* IrMnCsH6 (P6_322): r²SCAN ΔEf -0.31 eV/atom
* V2RuO6 (P2_1/c): r²SCAN+U ΔEf -2.06 eV/atom
* MoV2O7 (P2_1/c): r²SCAN+U+rVV10 ΔEf -2.20 eV/atom
* Ag2KF6 (P4/m): r²SCAN ΔEf -1.70 eV/atom
* Nb8C (P2_1/m): r²SCAN ΔEf -0.17 eV/atom
* Mn4CN (I-4m2): optB86b-vdW ΔEf -0.17 eV/atom
* Y2Te2S (Pnma): r²SCAN+rVV10 ΔEf -1.85 eV/atom
* Pt3Bi2S6 (P-3m1): r²SCAN+rVV10 ΔEf -0.41 eV/atom